rev-vdW-DF2 run on NbCrN (P4/nmm), -0.5% biaxial strain in the (001) plane finished: N(E) within ~0.2 eV of E_F = 0.388 states/eV per atom, strain-induced change in total energy = 1.228 meV per atom, average of the two in-plane principal stresses (tension taken as positive) = -3.590 GPa
rVV10 run on B2 AuMg (Pm-3m) finished: N(E) within ~0.2 eV of E_F = 0.285 states/eV per atom, average electron speed at the Fermi level = 12.96 10⁵ m/s, Voigt–Reuss–Hill shear modulus = 29.31 GPa, VRH Young's modulus = 78.48 GPa, elastic constant C11 = 101.5 GPa, elastic constant C12 = 70.73 GPa
DFT-r2SCAN run on rhombohedral CuGaTe2 (copper gallium telluride) (R3m) finished: N(E) within ~0.2 eV of E_F = 0.152 states/eV per atom, average electron speed at the Fermi level = 3.872 10⁵ m/s, structural energy difference relative to the I-42d form = 60.22 meV per atom
RPBE run on Nb5VN3 (Cm), +1.5% biaxial strain in the (001) plane finished: N(E) within ~0.2 eV of E_F = 0.473 states/eV per atom
revPBE run on monoclinic Mo2WTa (P2/m), (001) in-plane biaxial strain of +2% finished: N(E) within ~0.2 eV of E_F = 0.439 states/eV per atom, average electron speed at the Fermi level = 6.866 10⁵ m/s, average of the two in-plane principal stresses (tension taken as positive) = 7.580 GPa
DFT-PBE run on cubic ZnGa3 (Pm-3m) finished: N(E) within ~0.2 eV of E_F = 0.352 states/eV per atom, average electron speed at the Fermi level = 14.49 10⁵ m/s
WC run on CsCl-type AgLi finished: N(E) within ~0.2 eV of E_F = 0.289 states/eV per atom
DFT-PBEsol run on orthorhombic TaTiGe2Si2 (F222) finished: N(E) within ~0.2 eV of E_F = 0.282 states/eV per atom
DFT-PBEsol run on monoclinic NiPdCoFe3 (Cm), +2.4% [001] uniaxial strain, lateral dimensions fixed finished: N(E) within ~0.2 eV of E_F = 0.866 states/eV per atom, spin polarization around the Fermi energy = -61.50 %, maximum site-projected spin moment = 2.724 μB, strain-induced change in total energy = 7.072 meV per atom, longitudinal stress in uniaxial tension (+) or compression (−) = 7.566 GPa
DFT-PBEsol run on cubic PbCa3 (Pm-3m), under uniaxial strain of -0.8% in the [001] direction (remark: doubtful) finished: N(E) within ~0.2 eV of E_F = 0.281 states/eV per atom
DFT-PBEsol run on NiAs-type nickel(II) telluride finished: N(E) within ~0.2 eV of E_F = 0.590 states/eV per atom, average electron speed at the Fermi level = 5.054 10⁵ m/s
DFT-r2SCAN run on orthorhombic FeRuBi2O6 (Pmm2) (remark: doubtful) finished: N(E) within ~0.2 eV of E_F = 0.349 states/eV per atom, spin polarization around the Fermi energy = -63.91 %, maximum site-projected spin moment = 3.770 μB
DFT-PBE run on monoclinic Ni2WTiSi4 (P2/m) finished: N(E) within ~0.2 eV of E_F = 0.463 states/eV per atom
DFT-r2SCAN run on InAlO3 (Pm-3m) finished: N(E) within ~0.2 eV of E_F = 0.165 states/eV per atom
DFT-PBEsol run on tetragonal Pd3Pt3Fe2 (P4mm), constrained to the Fe2Pt3Ni3 lattice finished: N(E) within ~0.2 eV of E_F = 1.098 states/eV per atom, spin polarization around the Fermi energy = -41.88 %, maximum site-projected spin moment = 3.033 μB
DFT-PBE run on IrCoNiSi6 (I4mm), at 3 GPa finished: N(E) within ~0.2 eV of E_F = 0.282 states/eV per atom
SCAN run on CsCl-type PdTi finished: N(E) within ~0.2 eV of E_F = 1.315 states/eV per atom, average electron speed at the Fermi level = 3.893 10⁵ m/s
DFT (LDA) run on Cd2InSbO2 (I4/mmm) finished: N(E) within ~0.2 eV of E_F = 0.145 states/eV per atom
DFT-PBEsol run on orthorhombic NbTiSiGe (Pmm2), (001) in-plane biaxial strain of -1% finished: N(E) within ~0.2 eV of E_F = 0.531 states/eV per atom, strain-induced change in total energy = 3.597 meV per atom, average of the two in-plane principal stresses (tension taken as positive) = -3.694 GPa
PW91 run on tetragonal Mn2ReCSn (P4/mmm), (001) in-plane biaxial strain of -0.5% finished: N(E) within ~0.2 eV of E_F = 0.591 states/eV per atom, spin polarization around the Fermi energy = -19.01 %, maximum site-projected spin moment = 1.452 μB
DFT (LDA) run on Sr2TiRuS6 (I4/m) finished: N(E) within ~0.2 eV of E_F = 0.244 states/eV per atom
DFT-r2SCAN run on Heusler SnNi2Li, (110) in-plane biaxial strain of +2% finished: N(E) within ~0.2 eV of E_F = 0.614 states/eV per atom, average electron speed at the Fermi level = 5.286 10⁵ m/s, strain-induced change in total energy = 6.785 meV per atom, average of the two in-plane principal stresses (tension taken as positive) = 3.943 GPa
DFT-r2SCAN run on monoclinic NiPtGeSi (P2_1/m), +3% [010] uniaxial strain, lateral dimensions fixed finished: N(E) within ~0.2 eV of E_F = 0.357 states/eV per atom, strain-induced change in total energy = 8.450 meV per atom, longitudinal stress in uniaxial tension (+) or compression (−) = 6.097 GPa
DFT-PBEsol run on tetragonal W2HfGe3Si3 (I4mm) finished: N(E) within ~0.2 eV of E_F = 0.239 states/eV per atom
DFT-PBEsol run on tetragonal Zn6MnV (P4/mmm), (001) in-plane biaxial strain of -1.6% (remark: doubtful) finished: N(E) within ~0.2 eV of E_F = 0.416 states/eV per atom, spin polarization around the Fermi energy = 2.43 %, maximum site-projected spin moment = 2.320 μB, strain-induced change in total energy = 4.499 meV per atom, average of the two in-plane principal stresses (tension taken as positive) = -3.128 GPa
DFT-PBEsol run on rhombohedral Al4NiPt3 (R3), +1% biaxial strain parallel to (0001), zero out-of-plane strain finished: N(E) within ~0.2 eV of E_F = 0.198 states/eV per atom, strain-induced change in total energy = 3.796 meV per atom, average of the two in-plane principal stresses (tension taken as positive) = 4.219 GPa
PBE+D3(BJ) run on orthorhombic AlAgOSe (Pmm2) finished: N(E) within ~0.2 eV of E_F = 0.129 states/eV per atom
DFT-r2SCAN run on cubic ZrSi (zirconium monosilicide) (Fm-3m) finished: N(E) within ~0.2 eV of E_F = 0.219 states/eV per atom, average electron speed at the Fermi level = 4.658 10⁵ m/s, Voigt–Reuss–Hill shear modulus = 49.99 GPa, VRH Young's modulus = 131.1 GPa, structural energy difference relative to the Pnma form = 230.3 meV per atom, ν (Hill average) = 0.312
DFT-PBE run on MgCdCo2O4 (Pm) (remark: not the ground state; doubtful) finished: N(E) within ~0.2 eV of E_F = 0.180 states/eV per atom, spin polarization around the Fermi energy = -87.78 %
DFT-PBE run on Heusler Co2FeGe, under an applied pressure of 2.5 GPa (remark: doubtful) finished: N(E) within ~0.2 eV of E_F = 0.766 states/eV per atom, spin polarization around the Fermi energy = -50.16 %
DFT-PBEsol run on PtPd2NiSi4 (Pm), +1% biaxial strain in the (010) plane finished: N(E) within ~0.2 eV of E_F = 0.281 states/eV per atom, strain-induced change in total energy = 1.811 meV per atom, average of the two in-plane principal stresses (tension taken as positive) = 1.965 GPa
revPBE run on hexagonal CdAu (P-6m2) finished: N(E) within ~0.2 eV of E_F = 0.321 states/eV per atom, Voigt–Reuss–Hill shear modulus = 21.19 GPa, VRH Young's modulus = 58.66 GPa, elastic constant C11 = 91.57 GPa, elastic constant C12 = 69.34 GPa, elastic constant C13 = 79.95 GPa